Simulation summary

Compound, System, Functional, Remark, Result
Si(111) terminated with one H per outermost Si atom, "etch step (*Si)SiF3 + H2O(g) → *SiH + SiF3(OH)(g) (H2O breaking the last Si-Si back bond), 1.15 nm² cell", ωB97M-V//r²SCAN+rVV10 with a CCSD(T) cluster correction, not checked against measurements, "E_ads before reaction (negative = bound) -0.19 eV; overall reaction energy, separated reactants to separated products -0.93 eV; ΔE_rxn (separated reactants → adsorbed products, before desorption) -1.13 eV; product desorption energy 0.20 eV"
SiO2(101) surface (α-cristobalite) bearing 4.9 OH/nm² as single silanols, "reaction La-O-H* + HfCl4 → La-O-HfCl3* + HCl (next cycle's ligand exchange; following O-H* + LaCp3 → O-La(C5H5)2* + CpH and then O-La(C5H5)2* + H2O → O-La(C5H5)(OH)* + CpH and then O-La(C5H5)(OH)* + H2O → O-La(OH)2* + CpH; the grafted La is bonded to two O and two OH of the surface), 1.63 nm² cell", RPBE//r²SCAN+rVV10, not checked against measurements; the reference surface relaxed to a lower form, "E_ads before reaction (negative = bound) -1.12 eV; reaction energy from separated reactants to separated products, best site found 0.43 eV"